First-principles data

spinel Na2MoO4 by r2SCAN+rVV10 → conduction-band effective mass 7.59 m_e
RuBe8Sn3Si4P16 [I-4, tetragonal] by r2SCAN → E_f -0.33 eV/atom
BaSiF6 [F-43m, cubic], (110) face by r2SCAN → specific surface energy 0.27 J m⁻²
LaMoBO6 [P21/c, monoclinic] by r2SCAN → E_f -2.83 eV/atom
tetragonal YOF [P4/nmm], Ca on Y's site by the study of a defect (r2SCAN, along one configuration coordinate) → FWHM of the defect emission band at 300 K 0.74 eV, HR factor of the defect 31.3
Ba4Ta2O9 [P321] by the study of doping limits (r2SCAN, against HSE06's band edges) → n-type dopability limit below the conduction-band minimum (CBM) 0.25 eV
CdTi6N4 [Cmcm] by PBEsol → E_f -1.43 eV/atom
D03 Fe3Ga, (110) face by r2SCAN → specific surface energy 1.87 J m⁻²
TiCoNi2 [P4/mmm, tetragonal] by r2SCAN → mean atomic volume 11.4 A^3/atom
NaPrSe2 [R-3m] by r2SCAN+rVV10 (remark: 4f moments left out) → net spin moment 0.00 Bohr magnetons per atom
TbMgSb [I4/mmm, tetragonal] by r2SCAN+rVV10 → E_f -0.89 eV/atom
monoclinic NaSbS2 by r2SCAN → net spin moment 0.00 Bohr magnetons per atom
Zr4Zn2N [Fd-3m, cubic] by r2SCAN → surface energy for the energetically favored orientation and termination 1.76 J m⁻², work function of the most stable termination of the lowest-energy surface 4.04 eV
CeCoIn5 [P4/mmm, tetragonal] by r2SCAN → elongation of the equilibrium crystal shape 1, flatness of the minimum-surface-energy crystal shape 1.096, average surface energy of the equilibrium crystal shape 0.91 J m⁻², E_form (5 nm NP) -0.165 eV/atom, sphericity of the equilibrium crystal shape 0.95
Na2Sr6Ni [Fm-3m, cubic], (110) face, NM calculation by r2SCAN → work function φ 2.54 eV
V7Al45 [C2/m, monoclinic] by r2SCAN → theoretical density 3.17 g cm⁻³, ΔE vs. competing phases 17 meV/atom, cohesive energy (E_coh) 3.90 eV/atom, density of states at the Fermi energy 0.38 per eV per atom; vs measured: density = 3.099 g/cm³ (X-ray)
Cd2SeS [P-4m2] by r2SCAN → theoretical density 5.16 g cm⁻³, ΔE vs. competing phases 7 meV/atom, cohesive energy (E_coh) 2.68 eV/atom
half-Heusler TiNiSn [F-43m] by r2SCAN → net spin moment 0.00 Bohr magnetons per atom
K16Na16SnO3(TeO3)15 [P3] by r2SCAN → calculated electronic band gap 3.16 eV
ZrMoN [P4/nmm, tetragonal], (001) face, slab: large by RPBE → RPBE adsorption energy of N 1.48 eV
La2Pd4Al3 [C2/m, monoclinic], (001) face by r2SCAN (remark: perhaps lowered by a distortion) → specific surface energy 0.74 J m⁻²
YGaN2 [Pmc21] by HSE06 → calculated smallest direct band-gap energy E_g,dir 2.39 eV
ZrSeS [P3m1, trigonal], (10-13) face by r2SCAN+D4 → specific surface energy 0.45 J m⁻²
IrIn31Sb32 [P-43m, cubic] by HSE06 → calculated electronic band gap 0.00 eV
CaCu2S2 [P-3m1, trigonal] by r2SCAN → theoretical density 4.49 g cm⁻³, ΔE vs. competing phases 17 meV/atom, cohesive energy (E_coh) 4.26 eV/atom
ordered Mg0.25Zn0.75O [Pmn21, orthorhombic] by r2SCAN → theoretical density 5.00 g cm⁻³, ΔE vs. competing phases 24 meV/atom, cohesive energy (E_coh) 4.13 eV/atom
ordered Hg0.2Cd0.8S [R3m, rhombohedral] by HSE06+D3 → calculated smallest direct band-gap energy E_g,dir 1.58 eV, calculated band gap with SOC 1.57 eV, theoretical density 5.48 g cm⁻³, ΔE vs. competing phases 4 meV/atom; vs measured: Hg0.2Cd0.8S (phase not stated): density = 5.492 g/cm³ (orthorhombic, X-ray density from lattice parameters)
Hf5Zr3N2 [Ibam] by r2SCAN → theoretical density 10.68 g cm⁻³, ΔE vs. competing phases 117 meV/atom, cohesive energy (E_coh) 6.57 eV/atom, density of states at the Fermi energy 0.83 per eV per atom
CrHf15O32 [Cm, monoclinic] by r2SCAN (remark: the magnetic order is undecided) → maximum atomic magnetic moment μ_max 1.79 μB, net magnetization 0.05 T, ferromagnetic stabilization energy relative to the lowest competing magnetic order 0.0 meV per magnetic atom
Fe5Co4Ge [C2/m, monoclinic], (110) face by r2SCAN → specific surface energy 2.55 J m⁻²
β-Mn2V2O7 [C2/m] by r2SCAN+U → calculated smallest direct band-gap energy E_g,dir 1.29 eV; vs measured: Mn2V2O7 (phase not stated): smallest direct gap = 1.75 eV (film, optical, Tauc plot)
NiTiTeO6 [P-31c] by r2SCAN+U → surface oxygen vacancy formation energy 2.19 eV